Simulation summary

NbW₃TeS₃Se₄, sheet by SevenNet-l3i5 (machine-learned potential) => enthalpy of mixing from the two-dimensional end members NbW₃S₄Se₄ and NbW₃Te₄Se₄ of the same structure type 9.205 meV per atom
NbW₃Te₃SSe₄, sheet by LDA (remark: doubtful: it includes the strain energy of another functional's geometry) => enthalpy of mixing from the two-dimensional end members NbW₃S₄Se₄ and NbW₃Te₄Se₄ of the same structure type 2.873 meV per atom